DFT results

1. ScAlO₃ (space group R3m): DFT (PBE) calculated lowest direct bandgap 4.495 eV
2. ordered Sn₀.₅Si₀.₅O₂ (space group P2₁/c), [100] axis strained uniaxially by +1%: PET-OMAD-S (machine-learned potential) elastic strain energy 0.729 meV per atom, uniaxial normal stress (compression negative) 2.370 GPa
3. TaWMoSi₆ (space group Cm), +4.5% [100]/[010] shear strain: DFT (r2SCAN) DOS within ~0.2 eV of EF 0.240 states/eV per atom
4. CdZnO2 (space group Cm), +3.38% shear strain between [010] and [100]: WC elastic strain energy 0.769 meV per atom, τ 0.517 GPa
5. HfTa₅N₆ (space group P-6m2): DFT (PBEsol) ρ 15.26 g/cc, nearest-neighbor distance averaged over all atoms 2.194 Å, unit-cell edge length a 2.966 Å, lattice constant c 16.67 Å, average distance from the Ta site to its 6 nearest neighbors 2.199 Å
6. LaSbAl₂O₆ (space group R32): CHGNet 0.3.0 (machine-learned potential) cell volume per atom 11.0 Å³ per atom
7. MoPtSe₄ (space group C2/m): rev-vdW-DF2 E_form -0.27 eV per atom
8. Cu₂FeSiTe₄ (space group Fmm2), +1.6% biaxial (001) strain at constant perpendicular cell length: DFT (PBEsol) nearest-neighbor distance averaged over all atoms 2.562 Å, shortest center-to-vertex distance in the Cu coordination polyhedron 2.552 Å, distance from Cu to its farthest first-shell neighbor 2.557 Å
9. B6N5P (space group Cm): TPSS DOS within ~0.4 eV of EF 0.105 states/eV per atom
10. MgZn2O3 (space group P3m1), at 16 GPa: DFT (PBE) electron effective mass 0.23 m0
11. SbBN₂ (space group R3m): DFT (r2SCAN) DOS within ~0.2 eV of EF 0.218 states/eV per atom, Fermi velocity averaged over the Fermi surface 5.150 10⁵ m/s
12. HfVO4 (space group I-4m2), started as I-4m2: revTPSS net spin moment 0.17 μ_B/atom
13. ordered Ga₀.₆Al₀.₄Sb (space group R3m): DFT (PBE) (remark: doubtful: it includes the strain energy of another functional's geometry) E_form -0.15 eV per atom
14. B1 ScN, cell parameters taken from HfN: PET-OMAD-S (machine-learned potential) longitudinal sound velocity vl (polycrystalline) 9.600 km s⁻¹, polycrystalline transverse sound velocity 6.035 km s⁻¹, Debye temperature from elastic constants 879.8 K [observed: unstrained ScN (Fm-3m): Debye temperature = 721 K]
15. NbPt₃S₆Se₂ (space group P2/m), P = 2 GPa: DFT-LDA calculated bandgap energy 0.00 eV
16. AgCuO (space group Cmme), uniaxially strained by +2% along [001], zero transverse strain: hybrid DFT (HSE06) (remark: doubtful: the step to a band edge, which was taken from another method's bands, may not hold here) calculated lowest direct bandgap 1.572 eV
17. Zn₃InGaO₆ (space group R3m), [1-100] axis strained uniaxially by +1.2%: DFT (PBEsol) lattice constant c 41.25 Å, ρ 6.103 g/cc, nearest-neighbor distance averaged over all atoms 1.971 Å, shortest center-to-vertex distance in the Zn coordination polyhedron 1.949 Å, distance from Zn to its farthest first-shell neighbor 1.998 Å, mean transverse strain ε_trans -0.420 %
18. PdNiIn₃ (space group P3m1), uniaxially strained by +1.5% along [0001], zero transverse strain: PET-OMAD-S (machine-learned potential) elastic strain energy 2.448 meV per atom, uniaxial normal stress (compression negative) 2.746 GPa
19. Ru₃CoSi₆ (space group P-4c2): DFT (PBE) largest single-site spin moment (m_max) 0.000 Bohr magnetons
20. NiWO₄ (space group Cmmm), spin polarization neglected: optB88-vdW calculated bandgap energy 0.00 eV [observed: NiWO4 (wolframite, P2/c): band gap = 2.97 eV]
21. Ga3P2As (space group P-4m2), +0.75% uniaxial strain along [100]: PET-OMAD-S (machine-learned potential) cell volume per atom 21.0 Å³ per atom
22. beta-HgS (space group F-43m): PET-MAD-S 1.6+D3(BJ) (machine-learned potential) isotropic shear modulus μ (Hill approximation) 10.47 GPa, Young's modulus E in the Hill approximation 29.58 GPa, elastic stiffness coefficient c11 63.00 GPa, elastic stiffness coefficient c12 53.27 GPa, elastic stiffness coefficient c44 17.38 GPa, VRH Poisson's ratio 0.413 [observed: C11 = 81.3 GPa (cubic), C12 = 62.2 GPa (β, 300 K), C44 = 26.4 GPa (β, 300 K)]
23. ZnFeNiO₄ (space group Imma), -0.5% (100) biaxial strain: DFT (PBE) DOS within ~0.4 eV of EF 0.445 states/eV per atom, largest single-site spin moment (m_max) 1.290 Bohr magnetons, elastic strain energy 0.430 meV per atom, direction-averaged in-plane stress σip (positive for tension) -1.332 GPa
24. Ni2In-type Cu₂In: DFT (PBEsol) cell volume per atom 14.7 Å³ per atom